DFT results

Compound, Space group, Functional, Result
Be₄CuNb, Cmmm, DFT-r2SCAN, density ρ 5.26 g cm⁻³; cohesive energy 4.42 eV/atom; electronic DOS g(E_F) 0.32 per eV per atom
CaYCu4, Imm2, DFT-r2SCAN, density ρ 5.91 g cm⁻³; formation energy with respect to competing phases 22 meV atom⁻¹; cohesive energy 3.79 eV/atom; electronic DOS g(E_F) 0.52 per eV per atom